[r2SCAN] Ge3Ti3V2 (space group P63/mcm): shear modulus = 91 GPa, Young's modulus = 225 GPa
[r2SCAN] HgLi8 (space group I4/mmm): shear modulus = 8 GPa, Young's modulus = 20 GPa
[r2SCAN+rVV10] Ca16Mg7CrBi16 (space group P1): shear modulus = 21 GPa, Young's modulus = 53 GPa
[r2SCAN] TiV2 (space group I4/mmm): shear modulus = 53 GPa, Young's modulus = 138 GPa
[r2SCAN+rVV10] CaPb31Se32 (space group Pm-3m): shear modulus = 30 GPa, Young's modulus = 77 GPa
[r2SCAN+rVV10] tetragonal Na2S4SnZn: shear modulus = 9 GPa, Young's modulus = 24 GPa
[r2SCAN] CrGaSe3 (space group Pnma): shear modulus = 21 GPa, Young's modulus = 53 GPa
[r2SCAN] cubic Sc2O3 (space group Ia-3): shear modulus = 87 GPa, Young's modulus = 225 GPa; vs measured: shear modulus = 90 GPa (cubic, 293 K), Young's modulus = 220 GPa (cubic, 293 K)